Calculated properties

Σ3 (110) twist grain boundary in diamond-cubic C by DFT-r2SCAN => nearest-neighbour C–C distance 1.44 Å